First-principles data

[r²SCAN] tetragonal BaNi2As2 (I4/mmm), (101) surface, ending in half a plane of Ba over Ni: Ba surface-atom displacement along the outward normal, referenced to the slab center = -0.21 angstrom
[r²SCAN] tetragonal B2CS (I-42d), (102) surface, terminated by B over B2C2S2: B surface-atom displacement along the outward normal, referenced to the slab center = -0.33 angstrom
[r²SCAN] Mn5Si3-type Zr5Si3 (P63/mcm), (10-11) surface, ending in half a plane of Zr over Si: Zr surface-atom displacement along the outward normal, referenced to the slab center = -0.26 angstrom
[r²SCAN] NiSc7Cl12 (R-3), (11-20) surface, ending in Cl over Cl and Cl: Cl surface-atom displacement along the outward normal, referenced to the slab center = -0.09 angstrom
[r²SCAN] tetragonal Zr2CoH5 (P4/ncc), (100) surface, terminated by H over Zr: H surface-atom displacement along the outward normal, referenced to the slab center = -0.06 angstrom
[r2SCAN+rVV10] orthorhombic ordered GeTe0.25Se0.75 (Pmn2_1), (010) surface, terminated by 2 Ge over 2 Se: Ge surface-atom displacement along the outward normal, referenced to the slab center = -0.48 angstrom
[r²SCAN] orthorhombic Sr3In5 (Cmcm), (001) surface, terminated by half a plane of SrIn over Sr: Sr surface-atom displacement along the outward normal, referenced to the slab center = -0.12 angstrom, In surface-atom displacement along the outward normal, referenced to the slab center = -0.31 angstrom
[r²SCAN] rock-salt ZnO, (210) surface, terminated by ZnO over ZnO: Zn surface-atom displacement along the outward normal, referenced to the slab center = -0.12 angstrom, O surface-atom displacement along the outward normal, referenced to the slab center = -0.02 angstrom
[r²SCAN] α-cristobalite GeO2 (P41212), (001) surface, ending in O over Ge: O surface-atom displacement along the outward normal, referenced to the slab center = -0.56 angstrom
[r²SCAN] monoclinic Ba2Hf3O8 (C2/m), (100) surface, terminated by Ba over 4 O: Ba surface-atom displacement along the outward normal, referenced to the slab center = -0.27 angstrom
[r²SCAN] Ruddlesden-Popper Sr2SnO4 (I4/mmm), (110) surface, ending in half a plane of O over Sr2SnO2: O surface-atom displacement along the outward normal, referenced to the slab center = -0.36 angstrom
[r²SCAN] Cu (Fm-3m), (111) surface, ending in Cu over Cu: Cu surface-atom displacement along the outward normal, referenced to the slab center = -0.01 angstrom